Calculated properties

ruthenium tungsten nitride RuWN2 (P63/mmc, hexagonal) by r2SCAN+rVV10 => V/N 10 Å³/atom